Computed values

According to r2SCAN ΔSCF on r2SCAN+rVV10 geometries, a Cl atom (in Cl3Hf; bonded to Hf, and to Al of the surface) of the adsorbed product of the step O-H* + HfCl4 → O-HfCl3* + HCl on amorphous Al2O3 bearing 7.2 OH groups per square nanometer (adsorption density 0.90 nm⁻²) (remark: its lab check passed, but had no case like this; one small patch, and a learned potential made the glass; the surface is metastable, as it has a lower form; the product may have lower forms) has a Cl 2p3/2 BE (vs. E_vac of the adsorbate-free surface, one-point calibration to experiment) of 203.61 eV.